{"compound": "layered hexagonal phase of GaN containing magnesium at 4.17% and tin at 4.17% of the cation sites, constrained to stay flat", "system": "zero pressure, one Ga44Mg2Sn2N48 SQS", "method": "GGA-PBEsol", "remark": "the same calculation in HSE06 missed its lab check", "calculated bandgap (counting any defect levels) [eV]": 1.20}
{"compound": "zinc blende AlN with Sb on 4.17% of the cation sites", "system": "stress-free, one quasi-random Al46Sb2N48 cell", "method": "HSE06 on r2SCAN+rVV10 geometries", "remark": "this method missed its lab check", "calculated bandgap (counting any defect levels) [eV]": 1.46}
{"compound": "Bi–K co-substituted SrHfO3 perovskite, 1 Bi + 1 K on Sr sites in a 8-f.u. cell", "system": "cell relaxed to zero stress, most favorable configuration found, in space group Pm", "method": "GGA-PBEsol", "remark": "not checked against measurements", "calculated bandgap [eV]": 4.08}
{"compound": "layered hexagonal (held flat) AlN with Mg on 8.33% of the cation sites and Hf on 8.33% of the cation sites", "system": "clamped to the wurtzite phase's (0001) plane at 0% biaxial strain, one quasi-random Al40Mg4Hf4N48 cell", "method": "HSE06 on r2SCAN+rVV10 geometries", "remark": "this method missed its lab check", "calculated bandgap (counting any defect levels) [eV]": 3.07}
{"compound": "polar Pca2₁ phase of Hf0.5Zr0.5O2 with 3.12 cat.% Y and H on 1.56% of anion sites", "system": "0 GPa, one Zr16Hf15YO63H quasirandom supercell, spatially uniform +P to −P switching, tetragonal pathway", "method": "HSE06 on r2SCAN+rVV10 geometries", "calculated bandgap (at the transition state) [eV]": 5.80}
{"compound": "co-substituted orthorhombic HfO2 (space group Pbcn, No. 60) with 6.25% Sc occupancy of the cation sites and 3.12% H occupancy of the anion sites", "system": "zero pressure, one Hf30Sc2O62H2 SQS", "method": "HSE06 on r2SCAN+rVV10 geometries", "remark": "not checked against measurements", "calculated bandgap (counting any defect levels) [eV]": 6.34}
{"compound": "a bilayer of SnSSe (Se-Sn-S from the bottom) on SnS2 in AbC BcA stacking", "system": "sites lettered from the bottom, anions in capitals, strained to a common lattice", "method": "rev-vdW-DF2", "remark": "not checked against measurements", "calculated bandgap [eV]": 0.45}
{"compound": "layered hexagonal phase of AlN containing magnesium at 16.7% and zirconium at 16.7% of the cation sites, constrained to stay flat", "system": "-3% biaxial strain relative to the wurtzite phase's (0001) plane, one Al32Mg8Zr8N48 SQS cell", "method": "HSE06 on r2SCAN+rVV10 geometries", "remark": "this method missed its lab check", "calculated bandgap (counting any defect levels) [eV]": 2.05}